Simulation summary

compound; symmetry; system; functional; result; experiment
CaLuGaSi; Amm2; -; r2SCAN meta-GGA; ΔHf -0.64 eV per atom; -
LiBO₂ (lithium metaborate); #9; -; MACE-MPA-0 (machine-learned potential); ΔHf -2.53 eV per atom; LiBO2 (P21/c): formation enthalpy -1032.2 kJ/mol (298.15 K)
CsNa2As; Fm-3m; -; HSE06 hybrid DFT; computed min. direct gap 1.179 eV; -
Y₂Se₂Te; #71; -; r2SCAN meta-GGA; "lowest q = 0 optical phonon frequency ν_opt (minus sign if imaginary) 41.71 1/cm; lattice thermal conductivity (κxx + κyy + κzz)/3 at 300 K 5.062 W/mK; average κL at 300 K (isotopically pure) 5.130 W/mK"; -
RbLi₂SbBr₆; #148; biaxial ε∥ = -1.6%, (0001) plane; vdW-DF-cx; computed min. direct gap 3.163 eV; -
La₄Ag₂O; #139; -; MACE-MPA-0 (machine-learned potential); volume per atom 27.6 Å³ per atom; -
CdMgSn; P4/nmm; -; optB86b-vdW; density of states N(E) averaged over approximately EF ± 0.4 eV 0.381 states/eV per atom; -
CaTaNO₂; #99; -; mBJ; computed band gap Eg 3.37 eV; CaTaNO2 (perovskite, Pnma): optical gap 2.4 eV (powder, from absorption onset wavelength, diffuse reflectance)